Computed values

With PBE+D3(BJ), we obtain for N substituting for S (site 1 of 3) in Sn2PtS6 (space group P-3m1) (1 in 24) (remark: doubtful) a net spin moment of the cell of 0.996 μB.
With DFT-r2SCAN, we obtain for a neutral La monovacancy in LaTaO₄ (lanthanum orthotantalate) (space group C2/c, monoclinic) (supercell size: 24 atoms) a net spin moment of the cell of 3 μB and a largest spin moment on one atom of 0.507 μB.
With DFT-r2SCAN, we obtain for neutral antisite S on the Cu sublattice in sulvanite-type copper tantalum sulfide (supercell size: 32 atoms) a net spin moment of the cell of 1 μB and a largest spin moment on one atom of 0.195 μB.
With DFT-PBE, we obtain for a neutral native As interstitial in NaMgAs (space group P4/nmm, tetragonal) (24-atom supercell at -2.4% (001) epitaxial strain) (remark: doubtful) a net spin moment of the cell of 0.181 μB and a largest spin moment on one atom of 0.035 μB.
With DFT-PBE, we obtain for I substituting for Te (3-fold site) in a sheet of GeSb2Se2Te2 (1 in 8) (remark: doubtful: the moment doesn't fit the electron count, so bands are partly filled on this k-mesh) a net spin moment of the cell of 0.547 μB and a largest spin moment on one atom of 0.024 μB.
With revPBE+D3(BJ), we obtain for C substituting for N (next to 6 Al) in Al3InN4 (space group Pm-3m) (12.5% C) (remark: doubtful: the moment doesn't fit the electron count, so bands are partly filled on this k-mesh) a net spin moment of the cell of 0.701 μB and a largest spin moment on one atom of 0.159 μB.
Calculations on Sn-site Cu (3-fold site) in SnZnSeTe (space group P3m1, trigonal) (1/8 substitution) with DFT (LDA) (remark: doubtful: the moment doesn't fit the electron count, so bands are partly filled on this k-mesh) yield a net spin moment of the cell of 0.554 μB and a largest spin moment on one atom of 0.102 μB.
Calculations on O-site F in 2H-copper(I) gallium oxide (space group P6₃/mmc, hexagonal) (F doping level: 25%) with PBE+U (remark: doubtful) yield a net spin moment of the cell of 0.131 μB and a largest spin moment on one atom of 0.042 μB.
Calculations on P substituting for Se (site 2 of 4) in WSSe (space group P3m1) (1 in 12) with PBE+D3(BJ) (remark: doubtful) yield a net spin moment of the cell of 0.140 μB and a largest spin moment on one atom of 0.023 μB.
With rev-vdW-DF2, we obtain for Te-site P in 2H-tungsten(IV) telluride (space group P6₃/mmc, hexagonal) (1/16 substitution) (remark: doubtful: the moment doesn't fit the electron count, so bands are partly filled on this k-mesh) a net spin moment of the cell of 0.560 μB and a largest spin moment on one atom of 0.072 μB.
Calculations on a neutral N monovacancy (site 2 of 4) in ordered Ge₁.₅Sn₁.₅N₄ (space group C2, monoclinic) (supercell size: 28 atoms) with DFT-PBEsol (remark: doubtful) yield a net spin moment of the cell of 0.435 μB and a largest spin moment on one atom of 0.048 μB.
With DFT (LDA), we obtain for a neutral Si monovacancy (site 2 of 2) in kyanite (Al₂SiO₅) (space group P1̄, triclinic) (supercell size: 32 atoms) a net spin moment of the cell of 4 μB and a largest spin moment on one atom of 0.547 μB.
With RPBE, we obtain for a neutral Y vacancy in YTaO4 (space group P21) (24-atom cell) a net spin moment of the cell of 1 μB and a largest spin moment on one atom of 0.382 μB.
Calculations on Sn-site Ga in MgAg₂SnS₄ (space group I4̄, tetragonal) (1/4 substitution) with DFT-PBEsol (remark: doubtful: the moment doesn't fit the electron count, so bands are partly filled on this k-mesh) yield a net spin moment of the cell of 0.574 μB and a largest spin moment on one atom of 0.039 μB.
Calculations on a neutral Mg vacancy in MgZnGeO4 (space group Imma) (28-atom cell) with RPBE yield a net spin moment of the cell of 1.999 μB and a largest spin moment on one atom of 0.394 μB.
With rVV10, we obtain for Hg-site Cu in orthorhombic mercury oxide (1/16 substitution) a net spin moment of the cell of 1 μB and a largest spin moment on one atom of 0.517 μB.
Calculations on a neutral Cr monovacancy in WCrSe₄ (space group P6̄m2, hexagonal) (supercell size: 24 atoms) with DFT (LDA) (remark: doubtful: the moment doesn't fit the electron count, so bands are partly filled on this k-mesh) yield a net spin moment of the cell of 2.932 μB and a largest spin moment on one atom of 0.972 μB.
Calculations on Ge-site Ga in GeSi₂N₄ (space group P2₁/m, monoclinic) (1/4 substitution) with revPBE+D3 (remark: doubtful: the moment doesn't fit the electron count, so bands are partly filled on this k-mesh) yield a net spin moment of the cell of 0.684 μB and a largest spin moment on one atom of 0.193 μB.
With DFT (LDA), we obtain for a neutral Mo monovacancy (site 2 of 3) in WMo₃S₆Se₂ (space group P3m1, trigonal) (supercell size: 36 atoms) a net spin moment of the cell of 0.002 μB and a largest spin moment on one atom of 0.001 μB.
Calculations on neutral antisite Se on the Bi sublattice (site 3 of 3) in nevskite (bismuth monoselenide) (space group P3̄m1, trigonal) (supercell size: 36 atoms) with PBE+D4 (remark: doubtful) yield a net spin moment of the cell of 0.000 μB and a largest spin moment on one atom of 0.000 μB.
With DFT-r2SCAN, we obtain for a neutral Al monovacancy (next to 4 As) in InAlSbAs (space group P3m1, trigonal) (supercell size: 36 atoms) (remark: doubtful: the moment doesn't fit the electron count, so bands are partly filled on this k-mesh) a net spin moment of the cell of 2.015 μB and a largest spin moment on one atom of 0.243 μB.
Calculations on a neutral native Cr interstitial in Rb₃Cr₂Cl₉ (space group P6₃/mmc, hexagonal) (supercell size: 28 atoms) with PBEsol+U yield a net spin moment of the cell of 18 μB and a largest spin moment on one atom of 3.915 μB.
With DFT-PBE, we obtain for Rb-site Ba in RbCl (rubidium chloride) (space group R3̄m, rhombohedral) (biaxial ε∥ = +1% on (111), 25% Ba) (remark: doubtful) a net spin moment of the cell of 0.280 μB and a largest spin moment on one atom of 0.036 μB.
With DFT-PBE, we obtain for N substituting for O (next to 3 Ga) in GaAlO3 (space group Cm) (5.56% N) a net spin moment of the cell of 1 μB and a largest spin moment on one atom of 0.928 μB.
With revPBE, we obtain for neutral antisite S on the Al sublattice in Al₂S₃ (aluminium sulphide) (space group R3̄c, rhombohedral) (supercell size: 30 atoms) a net spin moment of the cell of 1 μB and a largest spin moment on one atom of 0.350 μB.
Calculations on a neutral Sn monovacancy in ordered Sn₀.₅Si₀.₅O₂ (space group Cmmm, orthorhombic) (biaxial ε∥ = -1.5% on (010) ≡ {110}_tet, 24 atoms/cell) with PBE+D3(BJ) (remark: doubtful: the moment doesn't fit the electron count, so bands are partly filled on this k-mesh) yield a net spin moment of the cell of 2.491 μB and a largest spin moment on one atom of 0.692 μB.
Calculations on neutral antisite Se on the As sublattice in Tl₃AsSe₃ (thallium arsenic selenide) (space group R3m, rhombohedral) (supercell size: 28 atoms) with DFT-PBE (remark: doubtful: the moment doesn't fit the electron count, so bands are partly filled on this k-mesh) yield a net spin moment of the cell of 0.750 μB and a largest spin moment on one atom of 0.115 μB.
With revPBE, we obtain for Sb-site Sn in CsHgSb (space group P6₃/mmc, hexagonal) (Sn doping level: 12.5%) a net spin moment of the cell of 0.971 μB and a largest spin moment on one atom of 0.757 μB.
With SCAN, we obtain for N substituting for O (next to 2 Hf) in HfZrO4 (space group P-4m2) (under -1% of biaxial strain in the (001) plane, 6.25% N) a net spin moment of the cell of 1 μB and a largest spin moment on one atom of 0.485 μB.
Calculations on In-site Zn in ordered In₀.₅Ga₀.₅Se (space group P3̄m1, trigonal) (1/8 substitution) with DFT (LDA) (remark: doubtful) yield a net spin moment of the cell of 0.474 μB and a largest spin moment on one atom of 0.040 μB.
With r²SCAN+rVV10, we obtain for a neutral native F interstitial in KAuF₄ (potassium tetrafluoroaurate(III)) (space group I4/mcm, tetragonal) (supercell size: 24 atoms) a net spin moment of the cell of 1 μB and a largest spin moment on one atom of 0.416 μB.
Calculations on As substituting for Se (site 2 of 4) in RbKSe3 (space group P1) (1 in 18) with DFT (LDA) (remark: doubtful: the moment doesn't fit the electron count, so bands are partly filled on this k-mesh) yield a net spin moment of the cell of 0.836 μB and a largest spin moment on one atom of 0.098 μB.